1. Ba₂BiSbO₆ (No. 148): hybrid DFT (HSE06) (remark: doubtful: the cell and its end members may not have kept one structure) ΔE_mix vs. R3̄ BaBiO₃ and R3̄ BaSbO₃ -142.9 meV atom⁻¹